First-principles data

compound  space group  system  theory  result
NaZrPO5  C2/c  under biaxial strain of +3.6% in the (001) plane, other dimensions fixed  r²SCAN  onset of strong absorption (10 per μm) 5.043 eV; reflectance at 589 nm 8.201 %; refractive index at 589 nm 1.803; extinction coefficient at 589 nm 0.000; refractive index at 193 nm 1.578; extinction coefficient at 193 nm 0.649
Ga2Al2BSb5  R3m  -  r²SCAN  volume 27.1 Å³/atom
MgCdSn4O6  Pm  (001)-plane biaxial strain: -1%  HSE06+D3(BJ)  computed band gap 0.50 eV
Nb7Mo  I4/mmm  -  r²SCAN  density of states within about 0.2 eV of the Fermi level 1.265 states/eV per atom; shear modulus (Hill average) 15.29 GPa; Young's modulus (Hill average) 44.65 GPa; elastic constant C11 204.8 GPa; elastic constant C12 203.2 GPa; elastic constant C13 143.6 GPa